Computed values

Formula	Space group	Case	Theory	Remark	Result
Hf4C3Si	P63/mmc, hexagonal	-	PBE+rVV10L	doubtful	DOS near EF (about ±0.4 eV) 0.198 states/eV per atom
cubic perovskite RbZnF3	Pm-3m	+1% biaxial strain in the (111) plane	HSE06@PBE	-	calculated lowest direct band-gap energy E_dir 6.923 eV
ordered AlP0.5As0.5	R3m, rhombohedral	-	DFT-LDA	-	ΔEf -0.5 eV/atom
Mo2Ta	P-3m1, trigonal	-	GGA-PBE	-	DOS near EF (about ±0.2 eV) 0.504 states/eV per atom; mean Fermi velocity ⟨vF⟩ 7.611 10⁵ m/s